Calculated properties

Q: What does DFT-r2SCAN give for a neutral v_C center in Zr₂CS MAX phase (32-atom supercell) (remark: doubtful: the average over energy may be far from the value at the Fermi level itself, and can even change the other way)?
A: The electronic density of states near the Fermi level (within about 0.4 eV) is 0.344 states/eV per atom.

Task: estimate the DFT (LDA) result for an As_Ge center (site 2 of 3) in Pt₃ZrCa₂Ge₄ (P4̄m2) (25% As doping).
Answer: electronic density of states near the Fermi level (within about 0.4 eV) 0.443 states/eV per atom

Task: estimate the DFT-HSE06 result for a neutral Ti_Rh center in Cu₄RhTi (F4̄3m) (24-atom supercell).
Answer: electronic density of states near the Fermi level (within about 0.4 eV) 0.542 states/eV per atom

Q: What does r2SCAN+rVV10 give for Ti substituting for V (9-fold site) in V3Al (P4/mmm) (1 in 24)?
A: The electronic density of states near the Fermi level (within about 0.4 eV) is 0.786 states/eV per atom.